Computed values

Compound; Space group; Case; Functional; Result
YMn3Hf3Ge6; P6mm; -; DFT (PBEsol); "density of states within about 0.4 eV of the Fermi level 0.636 states/eV per atom; spin polarisation near the Fermi level -0.54 %; largest spin moment on one atom 1.993 μB"
ScB12; Fm-3m; -1.5% biaxial strain in the (110) plane; DFT-LDA; density of states within about 0.4 eV of the Fermi level 0.078 states/eV per atom